Simulation summary

crystal, space group, method, theoretical band gap [eV]
RbAgNa2SeS, Imm2, DD-r²SCANH, 2.13